## cubic boron nitride, point defect Fe_{B}, charge 0, spin 5/2, about Td symmetry, nucleus: N with 4 B at 1.54 to 1.57 Å, 3.98 Å from the atom with the most spin, mean of 12 alike
r2SCAN on HSE06 geometries results
¹⁴N quadrupole coupling constant e²qQ/h: -0.33 MHz
N↑ − N↓ in the atom's Voronoi cell: 0.014 electrons

## wurtzite AlN (space group P63mc), Sr on Al's site, charge +2, spin 3/2, about Cs symmetry, nucleus: N with 4 Al at 1.85 to 1.91 Å, 2.78 Å from the atom with the most spin, mean of 2 alike
PBEsol on HSE06 geometries results
remark: the ground state is unsure; the sign means little, as η is near 1
¹⁴N quadrupole coupling constant e²qQ/h: 0.14 MHz